binary-encounter-Bethe (BEB) theory on G0W0 levels//ωB97X-D3(BJ) gives gaseous P(SiMe3)Cl2 (name: dichloro(trimethylsilyl)phosphine) (remark: not checked against measurements) a total electron ionization cross section at 10 eV of 0.229 Å², a total electron ionization cross section at 12 eV of 0.936 Å², a total electron ionization cross section at 15 eV of 3.64 Å², a total electron ionization cross section at 20 eV of 9.51 Å², a total electron ionization cross section at 30 eV of 17.3 Å² and a total electron ionization cross section at 50 eV of 23.0 Å². RPBE on r2SCAN geometries gives Ru on Mo's site in Mo3Si (Pm-3n) (remark: not checked against measurements) a dissolution energy of Ru with elemental bulk Ru and Mo as reference states of 0.50 eV. RPBE//rev-vdW-DF2 predicts that the reaction MoO(acac)2(OH)* → MoO(acac)2* + OH* on Mo(111) (acac: acetylacetonate) (remark: close to its periodic image, so may depend on the cell's size) has a transition-state energy relative to the adsorbed reactant of 0.24 eV. PBEsol ΔSCF on r2SCAN geometries predicts that a substitutional osmium impurity at the gallium site (Os$_{Ga}$) in CuAu-type In$_{0.5}$Ga$_{0.5}$As (In and Ga in alternate (001) planes (the real alloy is mostly random), charge +1, atom: Ga with 4 As at 2.47 to 2.54 Å, 4.1 Å from the defect) (remark: such values missed their lab check, which had only other elements; one k-point can split like atoms by about 0.3 eV) has a Ga 2p core-level binding energy shift from the defect-free crystal of 0.09 eV. DD-r2SCAN gives C on O's site next to Zn on Ga's site in beta-Ga2O3 (C2/m) (in its lowest form at each charge) (remark: not checked against measurements) a trap level E$_t$ − E$_v$ (3+/0) of 3.51 eV, a rate of change with pressure of E$_T$ − E$_V$ for the (+3/0) level of 0 meV/GPa and a ∂(E$_{CBM}$ − ε(+3/0))/∂P of 44 meV/GPa. DD-PBE0 on HSE06 geometries gives a substitutional magnesium impurity at the aluminum site neighboring a substitutional scandium impurity at the aluminum site (Mg$_{Al}$–Sc$_{Al}$) in aluminium nitride (AlN) (charge 0, spin 1/2, about Cs symmetry, nucleus: Al with 4 N at 1.87 to 1.91 Å, 1.91 Å from the atom with the most spin, mean of 2 alike) (remark: the isotropic part lacks core polarization) an isotropic ²⁷Al HFCC of -25.3 MHz and a b(²⁷Al) = (A$_∥$ − A$_{iso}$)/2 of 1.15 MHz. r2SCAN+rVV10 gives a surface O atom (bonded to H and Si, and to Zr of the adsorbate; 0.1 Å below the adsorbate-free surface's top heavy atom; one of 2 alike) beside reacted ZrCl4 (split into Cl3Zr (on O) and Cl (with no bond to the surface)) on Si(111) slab with every first-layer Si terminated by a single OH (adsorption density 0.87 nm⁻²) (remark: an idealized termination; other products may be lower) a r(O-H) of 0.97 Å, a r(O-Si) of 1.73 Å and an O–Zr bond length to the adsorbate of 2.34 Å. ωB97M-V/SMD//B3LYP-D4 gives the aqueous cleavage of the Si-O bond of SiF3-OB(OH)2 (a cluster model of borosilicate glass) by H3PO4 (3 further explicit waters, etchant at 1 mol/L, associative path) (remark: this method missed its lab check) a G$_{rel}$ of the product complex (25 °C, reference: infinitely separated reactants) of 7.2 kJ/mol. binary-encounter-Bethe (BEB) theory on G0W0 levels//ωB97X-D3(BJ) gives gaseous Ga(NEtMe)3 (name: tris(ethylmethylamido)gallium) (remark: this method missed its lab check) a peak electron-impact total ionization cross section (TICS) of 38.0 Å². DD-RSH-CAM gives interstitial carbon (C$_{i}$) in zirconium oxide (ZrO$_2$) (P4$_2$/nmc, tetragonal) a d$_{NN}$(C–O) at q = -2 of 1.40 Å. PBE0-D3(BJ)/SMD//B3LYP-D4 with no outer waters and a literature proton hydration energy gives the ionization of [Sn(H$_2$PO$_4$)(OH)$_3$(H$_2$O)$_2$] in water to its conjugate base [Sn(HPO$_4$)(OH)$_3$(H$_2$O)$_2$]⁻ and H⁺ (ligand, in any protonation state: phosphate) (remark: the same calculation in ωB97M-V/SMD missed its lab check; the method's mean absolute error on like measurements is 4.1 log units) an acidity constant pK_a at 25 °C of 2.7. r2SCAN+rVV10 predicts that the reaction SiH2CH3* + H* → SiH2* + CH4(g) (elimination from an adsorbed fragment; the group's CH3 leaves with the other site's H) at the two atoms of one dimer (Ge-SiH2CH3 and Ge-H) on H-terminated Ge(001)-(2×1) except at the reaction site (2.56 nm² supercell) (remark: the path's product lies well above the lowest) has a zero-point energy correction to the reaction energy to the separated products of 0.00 eV. r2SCAN+rVV10 gives single HF on free-standing 1L h-BN (one molecule) with a 13-atom vacancy of the three hexagons about one B, each of the 9 rim atoms bonded to one H (at the saddle point for passage through the sheet) a hole enlargement (displacement away from the guest in the sheet plane, averaged over the nearest atoms) of 0.00 Å, a maximum atomic displacement Δr$_{max}$ within the membrane of 0.35 Å, a host-sheet strain energy E$_{strain}$ of 0.05 eV and a total magnetization of 0.00 μ_B. PBE0-D3(BJ)/SMD//B3LYP-D4 gives the wet-etch step in which aqueous HF$_2$⁻ and NH$_4$⁺ together break the Si-Ge bond of the SiGe model SiH(GeH$_3$)(OH)-GeH$_3$ (extra explicit H2O: 3, etchant: 1 mol/L, preassociated, mechanism: associative) (remark: this method missed its lab check) a Gibbs free energy of association of the separated reactants into the reactant complex at 25 °C of 15.4 kJ/mol, a free energy of the Si–F bond-forming transition state TS1 relative to the isolated reactants at 25 °C of 58.7 kJ/mol, a relative Gibbs energy of intermediate 1 (adduct, 25 °C, separated reactants = 0) of 35.5 kJ/mol, a Gibbs free energy change ΔG on going from the separated reactants to the second TS (Si–Ge scission) at 25 °C of 59.2 kJ/mol, a relative Gibbs energy ΔG of INT2 (bond cleaved, incoming group bound to the central atom, 25 °C, separated reactants as zero) of 44.1 kJ/mol and a relative free energy of TS3 (3 H transfers, 25 °C, isolated reactants = 0) of 45.3 kJ/mol. rev-vdW-DF2 predicts that SiH$_2$CH$_3$ adsorbed on an IrSi(011) slab (axes b < a < c), Si-terminated and precovered with 7.6 Si per nm² (supercell area of 1.57 nm²) has a shortest bond between an Si atom of the adsorbate and an Si atom of the surface of 2.36 Å, a C-H bond length of the adsorbed species of 1.10 Å, a C-Si bond length of the adsorbed species of 1.88 Å and a Si-H bond length of the adsorbed species of 1.50 Å. r2SCAN on r2SCAN+rVV10 geometries predicts that a Cl atom (in Cl3Si; bonded to Si, and to Ti of the surface; Cl-Si 2.11 Å, Cl-surface Ti 2.67 Å) of the adsorbed product of the step Si2Cl6 → SiCl3* + SiCl3* (SiCl3 = trichlorosilyl) on bare TiO$_2$ rutile (110) surface (adsorption density 0.87 nm⁻²) (remark: the product may have lower forms) has an atoms-in-molecules (AIM) charge on Cl in the ground state of -0.72 e, a Bader atomic charge q(Cl) in the core-hole final state, hole charge counted of 0.00 e and a Bader electrons gained by the adsorbate upon core-hole creation (overestimates the charge transfer) of 0.16.